Simulation summary

We ran DFT (PBEsol) on gallium on the tin site in manganese metastannate (R3c, rhombohedral) (1 in 8) and found that its net spin moment of the cell is 0.582 μB and its largest spin moment on one atom is 3.859 μB. When a neutral aluminum vacancy in C15 CaAl2 (24-atom cell) is calculated with revTPSS, the density of states within about 0.4 eV of the Fermi level is 0.494 states/eV per atom. When neutral hydrogen in an interstitial position in Ni2SbTe2 (P6_3/mmc, hexagonal) (30-atom cell) is calculated with rev-vdW-DF2, the density of states within about 0.4 eV of the Fermi level is 0.523 states/eV per atom. When a neutral tellurium self-interstitial in Sn3SeTe2 (P-3m1, trigonal) (24-atom cell, from the pure elements) is calculated with DFT (PBEsol), the defect formation energy is 2.7 eV. When Li3TlSe3 (Pm-3m, cubic) is calculated with DFT (PBE), the energy of formation is -0.7 eV/atom. When the Ge2STe (010) surface (Cm, monoclinic) (12.1 Å film) is calculated with r2SCAN meta-GGA, the ionization energy is 5.2 eV. When a sheet of GeBiSbTe4 (R3m) (1 layer) is calculated with HSE06@PBE (remark: doubtful), the ionization energy is 5.2 eV. We ran DFT (PBE) on HfTiSe4 (P-3m1, trigonal) and found that its density of states within about 0.4 eV of the Fermi level is 0.219 states/eV per atom.